First-principles data

PBEsol predicts that neutral interstitial Sr in MoSnSrO6 (space group P312) (27-atom cell) has a maximum host-atom displacement of 0.327 Å.

PBE+D3(BJ) predicts that the neutral Li interstitial in Ti3ZrHf4S16 (space group P-3m1) (24-atom cell) has a maximum host-atom displacement of 0.176 Å.

PBE gives neutral interstitial B in Na3BN2 (space group P21/c) (24-atom cell) a maximum host-atom displacement of 1.091 Å.

r²SCAN predicts that the neutral H interstitial in IrAl (space group R-3m) (32-atom cell) has a maximum host-atom displacement of 0.060 Å.

PBE predicts that the neutral Cu interstitial in cubic barium chloride (space group Fm-3m) (24-atom cell) has a maximum host-atom displacement of 0.083 Å.

PBEsol predicts that neutral interstitial As in AlGaPAs (space group Pmm2) (32-atom cell) has a maximum host-atom displacement of 1.334 Å.

PBEsol gives the neutral N interstitial in hcp aluminum (space group P63/mmc) (36-atom cell) a maximum host-atom displacement of 0.169 Å.

PBE predicts that a neutral Ga interstitial in Ga3AlN4 (space group P3m1) (32-atom cell) has a maximum host-atom displacement of 0.619 Å.

PBE gives the neutral H interstitial in sodium iron trifluoride (space group Cmcm) (30-atom cell) a maximum host-atom displacement of 0.510 Å.

PBE gives the neutral O interstitial in germanium diselenide (space group I-42d) (24-atom cell) a maximum host-atom displacement of 0.660 Å.

r²SCAN predicts that a neutral vacant S site in Sc2LaS4I (space group P4/mmm) (32-atom cell) has a maximum host-atom displacement of 0.350 Å.

PBE predicts that the neutral Li interstitial in aluminum antimonide (32-atom cell) has a maximum host-atom displacement of 0.073 Å.

PBE gives a neutral In interstitial in zinc-blende InSb (space group F-43m) (32-atom cell) a maximum host-atom displacement of 2.779 Å.

PBE+D3(BJ) predicts that neutral interstitial S in ZrHfS4 (space group P-3m1) (36-atom cell) has a maximum host-atom displacement of 1.042 Å.

PBE predicts that the neutral H interstitial in CdAg2O4 (space group I41/amd) (28-atom cell) has a maximum host-atom displacement of 0.377 Å.

PBE predicts that the neutral O interstitial in rock-salt aluminum nitride (32-atom cell) has a maximum host-atom displacement of 0.633 Å.

PBE predicts that a neutral Cu interstitial in Ca2Pt3O8 (space group R-3m) (26-atom cell) has a maximum host-atom displacement of 0.135 Å.

PBE predicts that a neutral vacant O site (site 2 of 2) in ZrHfGe2O8 (space group I-4) (24-atom cell) has a maximum host-atom displacement of 0.320 Å.

PBE predicts that neutral interstitial Mg in anti-bixbyite magnesium phosphide (40-atom cell) has a maximum host-atom displacement of 0.245 Å.

PBEsol gives a neutral vacant O site (site 1 of 2) in YSi2TaO8 (space group I-4m2) (36-atom cell) a maximum host-atom displacement of 0.175 Å.

PBE predicts that a neutral O interstitial in rhombohedral BaTiO3 (space group R3m) (35-atom cell) has a maximum host-atom displacement of 0.812 Å.

PBE gives a neutral Sr interstitial in SrAl2Si2 (space group P-3m1) (45-atom cell) a maximum host-atom displacement of 0.270 Å.

r²SCAN predicts that the neutral H interstitial in SnTiCd2O6 (space group R3) (40-atom cell) has a maximum host-atom displacement of 0.352 Å.

PBEsol gives a neutral Li interstitial in NaAgO (space group I4/mmm) (36-atom cell) a maximum host-atom displacement of 3.109 Å.